Compound; Case; Theory; Remark; Result
borophosphosilicate glass (Si28B6P4O75, B:P:Si = 3:2:14); reaction B-O + H2 → B-H + H-O of one molecule with one B-O bond, at one 1.37 Å bond picked for a low transition state, with the attacked B bonded to 3 O, and the leaving O to 1 B and 1 Si at an angle of 129° to the bond, at the transition state; r2SCAN+rVV10; "the glass is a bond-switching model; the highest of 2 saddles"; "Bader charge of the attacked B 2.38 e; Bader charge of the leaving O -1.53 e; Bader charge of the molecule's attacking H -0.53 e; Bader charge of the transferred H 0.51 e"
sp²-bonded amorphous BN; reaction B-N + NH3 → B-NH2 + H-N of one molecule with one B-N bond, single 1.48 Å bond screened for a low-energy TS, first shell of attacked B: 3 N, of leaving N: 3 B at 102° and 143° to the bond, molecule at the site but not yet reacted; r2SCAN+rVV10; the glass is a bond-switching model; "Bader charge of the attacked B 2.28 e; Bader charge of the leaving N -2.23 e; Bader charge of the molecule's N -1.42 e; Bader charge of the transferred H 0.46 e"
a-SiBCN (8 at.% H, Si28B24N54C8H10 supercell); reaction B-N + H2O → B-OH + H-N of one molecule with one B-N bond, bare site, one typical 1.43 Å bond, target B with 3 N neighbors, leaving N with 3 B neighbors, angles to the bond 111° and 123°; r2SCAN+rVV10; the glass is a bond-switching model; "Bader charge of the attacked B 2.26 e; Bader charge of the leaving N -2.26 e"
BSG dielectric containing four boron atoms per 15 silicon atoms (represented by Si30B8O72); reaction B-O + H2O → B-OH + H-O of one molecule with one B-O bond, at one 1.37 Å bond picked as typical, with the attacked B bonded to 3 O, and the leaving O to 1 B and 1 Si at an angle of 130° to the bond, before the molecule comes; r2SCAN+rVV10; the glass is a bond-switching model; "Bader charge of the attacked B 2.43 e; Bader charge of the leaving O -1.62 e"